Computed values

Within HSE, the hexagonal Mg₃Pd₂Ag₃(101̄0) surface [#189] (d_slab = 18.8 Å) is found to have a workfunction of 3.96 eV.